Compound  Space group  Functional  Formation energy [eV/atom]
PbU2S5  P2_1/c, monoclinic  r2SCAN  -1.54